formula	symmetry	case	functional	remark	result
La2Pd4As3P	P-4m2	Ag substituting for Pd (site 1 of 3), 1 in 16	BEEF-vdW	-	DOS near E_F (about ±0.4 eV) 0.396 states/eV per atom
Ag2Ti3	I4/mmm, tetragonal	Zn at the Ag position (Zn_Ag), 1 in 18	r2SCAN+SOC	doubtful: the cells may differ in a second way, such as a distortion that only some of them made, so their differences needn't come from the stated change	DOS near E_F (about ±0.4 eV) 0.998 states/eV per atom
Mn8Ta3Ti	P3m1, trigonal	neutral missing Mn atom (V_Mn) (site 4 of 4), 36-atom cell	r2SCAN meta-GGA	doubtful: the cell isn't fully relaxed	DOS near E_F (about ±0.4 eV) 0.917 states/eV per atom; DOS spin polarization near E_F 4.57 %; total spin moment per cell 23.67 μB; largest local spin magnetic moment μ_spin 2.856 μB
NbPbF6	Fm-3m, cubic	Bi at the Nb position (Bi_Nb), 1 in 4	DFT (PBEsol)	-	DOS near E_F (about ±0.4 eV) 0.758 states/eV per atom
AlPtCa	Pbcm, orthorhombic	-	DFT (PBEsol)	-	DOS near E_F (about ±0.4 eV) 0.467 states/eV per atom; VRH shear modulus G 33.75 GPa; VRH-averaged elastic modulus E 88.45 GPa; Poisson's ratio from the Hill-averaged bulk and shear moduli 0.310; aggregate compressional wave velocity V_P 4.150 km/s; v_t (polycrystal) 2.177 km/s
ordered Ga0.4Al0.6	R-3m, rhombohedral	-	r2SCAN meta-GGA	-	DOS near E_F (about ±0.4 eV) 0.338 states/eV per atom
Fe5RhPt2	I4/mmm	-	DFT (PBEsol)	-	DOS near E_F (about ±0.4 eV) 1.182 states/eV per atom; DOS spin polarization near E_F -16.43 %; largest local spin magnetic moment μ_spin 2.770 μB
Mn5Si3-type Y5Si3	-	Au at the Si position (Au_Si), 1 in 12	HSEsol	-	DOS near E_F (about ±0.4 eV) 0.517 states/eV per atom